{"compound": "amorphous InGaZnO4 of low density (4.75 g/cm³)", "system": "In atom (bonded to 5 O; 2.96 Å from the defect) at interstitial H (charge +1; as a hydroxyl; nearest metals In at 2.6 Å, In at 2.6 Å, In at 3.0 Å, Ga at 3.0 Å and Zn at 3.3 Å)", "method": "HSE06 on r2SCAN geometries", "remark": "such values missed their lab check, which had only other elements; a learned potential made the glass", "¹¹⁵In quadrupolar coupling constant C_Q [MHz]": 270}
{"compound": "amorphous In-Ga-Zn-O (In:Ga:Zn = 2:1:1)", "system": "In atom (bonded to 6 O at 2.07 to 2.54 Å), pristine, quenched model 3", "method": "r²SCAN", "remark": "such values missed their lab check, which had only other elements; a learned potential made the glass", "¹¹⁵In quadrupolar coupling constant C_Q [MHz]": -302, "EFG asymmetry parameter η": 0.69}
{"compound": "amorphous In-Ga-Zn-O (In:Ga:Zn = 2:2:1)", "system": "In atom (bonded to 5 O; 2.73 Å from the defect) at interstitial H (charge +1; as a hydroxyl; nearest metals Ga at 2.3 Å, Ga at 2.5 Å, Zn at 2.6 Å, In at 2.7 Å and Zn at 3.2 Å)", "method": "HSE06 on r2SCAN geometries", "remark": "such values missed their lab check, which had only other elements; a learned potential made the glass", "¹¹⁵In quadrupolar coupling constant C_Q [MHz]": -286}
{"compound": "amorphous In-Ga-Zn-O (In:Ga:Zn = 10:1:1)", "system": "In atom (bonded to 5 O; 2.72 Å from the defect) at interstitial H (charge -1; as a hydroxyl; nearest metals In at 2.6 Å, Ga at 2.7 Å, In at 2.7 Å, In at 2.7 Å and In at 2.8 Å)", "method": "HSE06 on r2SCAN geometries", "remark": "such values missed their lab check, which had only other elements; a learned potential made the glass; it may ionize in a larger cell; metals trap two of the electrons, and in HSE06 such forms are almost never as stable as charge +1", "¹¹⁵In quadrupolar coupling constant C_Q [MHz]": -234}
{"compound": "amorphous In-Ga-Zn-O (In:Ga:Zn = 1:2:1)", "system": "In atom (bonded to 6 O; 3.02 Å from the defect) at interstitial H (charge -1; as a hydroxyl; nearest metals Ga at 2.4 Å, In at 2.5 Å, Ga at 2.8 Å, Ga at 2.9 Å and In at 3.0 Å)", "method": "r²SCAN", "remark": "such values missed their lab check, which had only other elements; a learned potential made the glass; it may ionize in a larger cell; metals trap two of the electrons, and in HSE06 such forms are almost never as stable as charge +1; includes a lasting rearrangement of the glass", "¹¹⁵In quadrupolar coupling constant C_Q [MHz]": 226, "EFG asymmetry parameter η": 0.68}
{"compound": "In2O3 (amorphous)", "system": "In atom (bonded to 6 O; 3.16 Å from the defect) at interstitial H (charge -1; as a hydroxyl; nearest metals In at 2.6 Å, In at 2.7 Å, In at 2.7 Å, In at 3.2 Å and In at 3.2 Å)", "method": "LAK on r2SCAN geometries", "remark": "such values missed their lab check, which had only other elements; a learned potential made the glass; it may ionize in a larger cell; metals trap two of the electrons, and in HSE06 such forms are almost never as stable as charge +1; includes a lasting rearrangement of the glass", "¹¹⁵In quadrupolar coupling constant C_Q [MHz]": -129}
{"compound": "In-Ga-O in the amorphous phase (In:Ga at. ratio 3:1)", "system": "In atom (bonded to 6 O; 3.55 Å from the defect) at interstitial H (charge +1; as a hydroxyl; nearest metals In at 2.7 Å, In at 2.8 Å, In at 2.8 Å, Ga at 3.0 Å and In at 3.2 Å)", "method": "LAK on r2SCAN geometries", "remark": "such values missed their lab check, which had only other elements; a learned potential made the glass; includes a lasting rearrangement of the glass", "¹¹⁵In quadrupolar coupling constant C_Q [MHz]": -140}
{"compound": "amorphous In-Ga-Zn oxide (In:Ga:Zn = 4:1:1)", "system": "In atom (bonded to 5 O at 2.05 to 2.19 Å), defect-free, quenched sample 2", "method": "LAK on r2SCAN geometries", "remark": "such values missed their lab check, which had only other elements; a learned potential made the glass; the sign means little, as η is near 1", "¹¹⁵In quadrupolar coupling constant C_Q [MHz]": 81}
{"compound": "amorphous In-Zn oxide (In:Zn = 1:1)", "system": "In atom (bonded to 6 O at 2.14 to 2.32 Å), defect-free, quenched sample 1", "method": "r2SCAN with semicore states", "remark": "such values missed their lab check, which had only other elements; a learned potential made the glass", "¹¹⁵In quadrupolar coupling constant C_Q [MHz]": -27}
{"compound": "amorphous In-Ga-Zn oxide (In:Ga:Zn = 4:2:3)", "system": "In atom (bonded to 6 O; 3.94 Å from the defect) at an O vacancy holding one H (charge -1; as H on metal; the missing O was bonded to 3 In and 1 Zn; nearest metals In at 1.9 Å, In at 2.2 Å, In at 2.2 Å, In at 2.4 Å and Zn at 2.9 Å)", "method": "r²SCAN", "remark": "such values missed their lab check, which had only other elements; a learned potential made the glass; it may ionize in a larger cell; metals trap two of the electrons, and in HSE06 such forms are almost never as stable as charge +1", "¹¹⁵In quadrupolar coupling constant C_Q [MHz]": -216, "EFG asymmetry parameter η": 0.46}
{"compound": "In-Ga-O in the amorphous phase (In:Ga at. ratio 1:1)", "system": "In atom (bonded to 5 O at 2.09 to 2.17 Å), pristine, quenched model 1", "method": "HSE06 on r2SCAN geometries", "remark": "such values missed their lab check, which had only other elements; a learned potential made the glass", "¹¹⁵In quadrupolar coupling constant C_Q [MHz]": 280}
{"compound": "amorphous In-Ga-Zn-O (In:Ga:Zn = 1:3:2)", "system": "In atom (bonded to 5 O at 2.06 to 2.31 Å), pristine, quenched model 4", "method": "LAK on r2SCAN geometries", "remark": "such values missed their lab check, which had only other elements; a learned potential made the glass; the sign means little, as η is near 1", "¹¹⁵In quadrupolar coupling constant C_Q [MHz]": -177}